First-principles data

| formula | case | method | remark | result |
|---|---|---|---|---|
| gas-phase dissociative ionization e⁻ + Hf(vinyl)(NMe2)3 → Hf(vinyl)(NMe2)2⁺ + NMe2 + 2 e⁻ | - | r²SCAN-D4//ωB97X-D3(BJ) | not checked against measurements | thermochemical threshold at 0 K 9.35 eV |
| pristine Ir(111) | loss peak (mostly the O-H stretch of OH bonded to two Ir) in the infrared difference spectrum (after less before, reacting groups only, field normal to the surface, 20 cm-1 line width) of the step OH* → O* + H* (earlier: OH is adsorbed alone), cell area 1.0 nm² | r²SCAN+rVV10 | not checked against measurements; the product may have lower forms | decrease in IR intensity per cell (single-line equivalent, matched by peak height) 7.5 km/mol |
| amorphous oxide with a metal composition of In:Ga:Zn = 3:1:2 | Zn atom (bonded to 4 O; 3.60 Å from the defect) at an O vacancy (charge +2; the missing O was bonded to 1 In, 2 Ga and 1 Zn; nearest metals Zn at 2.2 Å, Ga at 2.3 Å, Ga at 2.4 Å, In at 2.5 Å and Zn at 3.4 Å) | HSE06 on r²SCAN geometries | such values missed their lab check; a learned potential made the glass | QCC C_Q for Zn-67 -21.0 MHz |
| SiH3Cl* dissociation to SiH2Cl* + H* on the (112) face of Si-terminated tetragonal MoSi2 carrying 4.0 N(CH3)2 per nm² | surface cell area 1.24 nm² | optB88-vdW//rev-vdW-DF2 | the same calculation in rev-vdW-DF2 missed its lab check on clean surfaces' barriers; it binds differently on the clean surface | coverage-induced shift of the transition-state energy from its clean-surface value, both relative to the gas phase 0.35 eV |
| monoclinic Ga2O3 | substitutional P impurity at the O site (P_O), 3-fold Ga-coordinated O site, mean distance 1.91 Å, total magnetic moment 1 μB for q = +2 and 0 μB for q = +1, metastable configuration for q = +1 | DD-r²SCAN | one charge is never the lowest (negative U) | offset ΔQ of the potential energy curve minima for charge states +2 and +1 3.16 amu^½ Å; max. atomic displacement, +2/+1 0.20 Å |
| heavily doped BP (F-43m) with 1.56% substitution of B by Be ([Be] = 6.7×10²⁰ cm⁻³) | non-SOC calculation, ordered array of neutral impurities, host at its undoped r2SCAN lattice constants | HSE06 on r²SCAN geometries | not checked against measurements | carrier group velocity at the Fermi surface divided by that of the pristine host band, corrected for the array's zone folding 0.97; unfolded spectral weight at the Fermi wave vector kF 89 %; contribution of beryllium orbitals to the band on the Fermi surface (FS) 2.6 %; contribution of the replaced host atom to the band at the Fermi surface before doping 0.7 % |
| C2H2(ads) → CHC(ads) + H(ads) on Al/Cu-terminated θ-CuAl2(101) | - | harmonic transition-state theory on rev-vdW-DF2 | this method missed its lab check on barriers | lg(k_fwd/s⁻¹) at 200 °C -3.7; lg(k_fwd/s⁻¹) at 300 °C -0.7; lg(k_fwd/s⁻¹) at 400 °C 1.5; log10 of the reverse rate coefficient in s⁻¹ per surface site at 300 °C, for unit coverages of the reacting species 4.1; log10 of the reactive sticking coefficient at 300 °C -0.6 |
| free-standing α-PbO2-type (Pbcn) TiO2(100) slab with 6 cation layers | 1 adsorbed HF per face per 27 Å² surface unit cell, indices based on a 4.5 × 5.5 × 4.9 Å unit cell | r²SCAN on r²SCAN+rVV10 geometries | not checked against measurements; sensitive to the arrangement of H | vacuum-level difference ΔE_vac between the two sides (absolute value) 0.01 eV |
| amorphous oxide with a metal composition of In:Ga:Zn = 10:1:1 | O atom (bonded to 3 In and 1 Zn; 3.25 Å from the defect) at an O vacancy holding two H (charge 0; as two H on metals; the missing O was bonded to 2 In and 1 Ga; nearest metals In at 1.8 Å, In at 2.1 Å, Ga at 2.9 Å, In at 3.2 Å and In at 3.5 Å) | HSE06 on r²SCAN geometries | such values missed their lab check; a learned potential made the glass | NQCC C_Q for ¹⁷O -2.03 MHz |
| SiClN(CH3)2* dissociation to SiN(CH3)2* + Cl* on the CoSi2(110) surface exposing both Co and Si | - | harmonic transition-state theory on RPBE//rev-vdW-DF2 | - | lg(k_fwd/s⁻¹) at 200 °C 13.0; lg(k_fwd/s⁻¹) at 300 °C 13.1; lg(k_fwd/s⁻¹) at 400 °C 13.1; log10 of the reverse rate coefficient in s⁻¹ per surface site at 300 °C, for unit coverages of the reacting species 6.1 |
| amorphous oxide with a metal composition of In:Ga:Zn = 2:1:2 | Zn atom (neighbours O at 1.94, 1.98, 2.04 and 2.18 Å; nearest metal In at 3.04 Å; 2.11 Å from the defect) at an O vacancy (charge +2; the missing O was bonded to 2 In, 1 Ga and 1 Zn; nearest metals Ga at 1.6 Å, Zn at 2.1 Å, In at 2.6 Å, In at 2.8 Å and Zn at 3.4 Å) | HSE06 on r²SCAN geometries | such values missed their lab check; a learned potential made the glass; the sign means little, as η is near 1 | QCC C_Q for Zn-67 -18.9 MHz; quadrupolar asymmetry parameter ηQ 0.93 |
| reaction TiF4(g) + 3 SiH4(g) → TiSi2(s) + SiF4(g) + 6 H2(g) | - | ωB97M-V with measured sublimation enthalpies and rev-vdW-DF2's formation energy of the solid | this method missed its lab check | enthalpy change of the reaction at 298 K -2.50 eV |
| α-AlF3(01-12) at its fivefold site | ligand transfer F* + GeCl4 → Cl* + GeFCl3, which hands Cl to a top Al atom (originally bonded to 5 F), 1.92 nm² cell | RPBE//r²SCAN+rVV10 | not checked against measurements; the ligand ends on another atom | E(separated products) − E(most strongly bound state found) 0.34 eV |
| van der Waals heterostructure of monolayer SnSe2 on polar monolayer Al2Se3 (α-In2Se3 structure) | 1×1 SnSe2 on the octahedral side of a 1×1 polar layer, the latter strained to match with its dipole pointing away from the interface | HSE06 on r²SCAN+rVV10 geometries | not checked against measurements | valence band edge position EV relative to E_vac above the slab (at 0.25 of the path from Γ to M) -6.546 eV; share of the VBM partial charge density in layer 1 from the bottom 0.00 %; share of the VBM partial charge density in layer 2 from the bottom 100 %; M-valley conduction band edge Ec relative to the vacuum level on the upper side -5.062 eV; wavefunction weight on layer 1 from the bottom at the conduction band edge Ec 6 %; wavefunction weight on layer 2 from the bottom at the conduction band edge Ec 94 % |
| a single Pd adatom at an A step (with a square microfacet) of Ni(111) | - | transition-state theory on RPBE | the same calculation in r2SCAN+rVV10 missed its lab check on barriers | step-edge diffusion hop rate per path along the lower side of the step at 25 °C 6.1e+06 s⁻¹; step-edge diffusion hop rate per path along the lower side of the step at 100 °C 8.5e+07 s⁻¹; step-edge diffusion hop rate per path along the lower side of the step at 250 °C 1.7e+09 s⁻¹; step-edge diffusion hop rate per path along the lower side of the step at 400 °C 8.9e+09 s⁻¹ |
| Zn substituting for Hf near the a-HfO2/a-InGaZn4O7 interface | z = 2.5 Å into a-HfO2 (z = 0 at interface 1), bonding neighbors: 7 O | DFT (r2SCAN) | one site in one model; shallow levels aren't counted | energetically favored charge state with the Fermi level at the top of the valence band of amorphous InGaZn4O7 2 e; stable charge state with the Fermi level at the conduction band minimum of a-InGaZn4O7 -2 e |